First-principles data

CsLi3Cd2Te4 (I-4m2) / r²SCAN / density ρ 4.70 g/cm^3 / energy above the convex hull of competing phases 8 meV atom⁻¹ / energy of cohesion 2.67 eV atom⁻¹